Q: What does r2SCAN+rVV10 give for the rhombohedral NiAg$_2$Cu$_4$(11$\bar{2}$0) surface (R3m) (5.3-Å-thick slab) (remark: doubtful: it includes the strain energy of another functional's geometry)?
A: The surface energy is 1.7 J/m2.